First-principles data

Li₂AgSn₂ in I4₁/amd (r2SCAN structure) was studied in r2SCAN + Boltzmann transport with a constant relaxation time (remark: this method missed its lab check on Hall coefficients for a constant mean free path), where its ordinary Hall coefficient R_0 at 295 K in a weak field parallel to a (negative for electron-like carriers) equals 4.66 ×10⁻¹⁰ m³/C, its low-field ordinary R_H (295 K, H ∥ c) equals 3.17 ×10⁻¹⁰ m³/C and its 295 K ordinary Hall coeff. (low field, avg. over directions, − for electrons, + for holes) equals 4.16 ×10⁻¹⁰ m³/C.